According to vdW-DF2, adsorption of HBr on Ta-terminated θ-TaN(0001) (bare) (non-dissociative adsorption, θ = 1.12 nm⁻²) (remark: the surface is metastable, as it has a lower form; at best metastable, as a reacted form is lower in r2SCAN+rVV10) has a minimum Br-Ta distance between adsorbate Br and surface Ta of 2.93 Å.